| crystal | system | method | remark | E(adduct INT4) − E(separated reactants) [kJ/mol] | ΔE$_{elec}$ of the adduct Int5 relative to infinitely separated reactants [kJ/mol] |
|---|---|---|---|---|---|
| hydrolysis of the Si–N bond in the silicon nitride cluster model Si(NHSiH$_3$)(NH$_2$)$_2$-NHSiH$_3$ by water in aqueous solution | microsolvated by 3 additional waters, in pure water, associative channel | ωB97M-V/SMD//B3LYP-D4 | this method missed its lab check | -40.7 | -37.6 |